Simulation summary

compound, symmetry, method, remark, formation energy [eV per atom]
Nb2SiSe2, R-3m, rev-vdW-DF2, -, -0.60
Mg2SnSiN4, I-42m, MACE-MPA-0+D3(BJ) (machine-learned potential), -, -0.88
Fe4C2AsSe, P-6m2, r²SCAN, -, 0.32
CsClF2, P63/mmc, HSE06, -, -1.72
Sc2PbZrO6, R3, LDA, doubtful: it includes the strain energy of another functional's geometry, -3.30
Mo2ReS4Se2, P3m1, SevenNet-0 (machine-learned potential), doubtful: it includes the strain energy of another functional's geometry, -0.63
Ti2CrIr2NiAl2, P-4m2, r²SCAN, doubtful, -0.81
LuAlCl6, C2, PBEsol, doubtful: it includes the strain energy of another functional's geometry, -2.04